Compound & Symmetry & Functional & Result \\
\hline
ZnBeSi2O6 & No. 72 & r2SCAN shifted to the HSE06 gap & real part of the refractive index for E ∥ a at 589 nm 1.60; n (E ∥ b, λ = 589 nm) 1.56; n (E ∥ c, λ = 589 nm) 1.56 \\
K2MgBeP2 (potassium magnesium beryllium phosphide) & No. 72 & r2SCAN+rVV10 shifted to the HSE06 gap & real part of the refractive index for E ∥ a at 589 nm 2.74; n (E ∥ b, λ = 589 nm) 2.62; n (E ∥ c, λ = 589 nm) 2.74 \\
C5H4ClNO3S & P21/c & r2SCAN+rVV10 shifted to the HSE06 gap & n (E ∥ b, λ = 589 nm) 1.60; 589 nm refractive index along an indicatrix axis inclined at 44° to a 1.87; refractive index at 23° from [001] at a wavelength of 589 nm 2.01 \\
Rb2TlGa3F12 & R-3m & r2SCAN shifted to the HSE06 gap & ordinary refractive index at 589 nm 1.52; n (E ∥ c, λ = 589 nm) 1.54 \\